Compound	Space group	System	Functional	Density of states within about 0.4 eV of the Fermi level [states/eV per atom]
NbBaP2O8	P-3m1, No. 164	substitutional Si on the P site, 1 out of 6	DFT-PBEsol	0.332